| Compound | Space group | System | Theory | Result |
|---|---|---|---|---|
| SiPbN₂F₂ | No. 65 | at 7.5 GPa | PBE | volume 12 Å³ per atom |
| LuDyFe₄ | No. 216 | +2.4% biaxial strain in the (001) plane | SCAN | net magnetic moment 0.5 μB per atom |
| ordered Mg₀.₅Zn₀.₅O | No. 156 | -1% biaxial strain in the (0001) plane | PBEsol+D3 | volume 12 Å³ per atom |
| MgZnSeTe | No. 25 | +1.5% biaxial strain in the (001) plane, other dimensions held | WC | mean electron effective mass 0.12 electron masses |
| ordered Sn₀.₁₂₅Si₀.₈₇₅ | No. 25 | on the lattice of GeSi7 | r2SCAN | elastic Debye temperature 531.8 K |
| In₂GaAlAs₃P | No. 8 | -1.2% biaxial strain in the (001) plane | LDA | theoretical smallest direct gap 0.431 eV |
| yttrium tantalate (YTaO₄) | No. 65 | - | PBEsol | hole mass (harmonic mean over directions) 2.302 m_e |
| TaVC₂ | No. 186 | - | PET-MAD-S 1.6 (machine-learned potential) | lowest optical phonon at the zone centre (negative if imaginary) 85.85 cm⁻¹ |